Calculated properties

| formula | functional | remark | result |
|---|---|---|---|
| Cu3Al(100) (Pmmn)/LaH2(111) (Fm-3m) | r²SCAN+rVV10 | - | work of separation 1.96 J m-2; shortest interfacial contact distance 1.76 Å; ΔΦ (Cu3Al relative to LaH2) 2.32 eV |
| Cmcm DyCl3(001) on R-3m Ba3Nb2O8(01-12), fit 2 | r²SCAN+rVV10 with HSE06 band edges | 4f levels left out | barrier height for holes going from DyCl3 to Ba3Nb2O8 -0.214 eV; barrier height for electrons going from Ba3Nb2O8 to DyCl3 -1.62 eV |
| monolayer ZrSe2 on Pd(110) | r²SCAN+rVV10 with HSE06 band edges | this method failed a lab check: a barrier's change between two contacts, against spectra | barrier height ΦBn 0.455 eV; barrier height ΦBp 0.588 eV |
| RbCaF3(110) (Pm-3m)/CuInSe2(101) (I-42d) | r²SCAN+rVV10 | - | work of separation 0.730 J m-2; shortest interfacial contact distance 2.14 Å; interface dipole -1.32 eV |